Computed values

Compound, System, Theory, Remark, "Vertical optical ionization energy, electron to the conduction band, initial charge state -1 [eV]", "Eem for hole capture at q = -1 (vertical, if radiative) [eV]"
alpha-quartz SiO2, "oxygen–zirconium defect pair (O_i–Zr_Si), M_tot = 0 μ_B at q = 0, M_tot = 1 μ_B at q = -1", DD-r²SCAN, a lower electronic state was found; such values missed their lab check, 8.68, 1.90